Computed values

- reduced-density amorphous InGaZnO4 (ρ = 5.53 g cm⁻³), In atom (bonded to 5 O at 2.10 to 2.24 Å), quenched sample no. 5, free of defects: HSE06 on r²SCAN geometries (remark: such values missed their lab check, which had only other elements; a learned potential made the glass) quadrupole coupling constant C_Q of ¹¹⁵In -153 MHz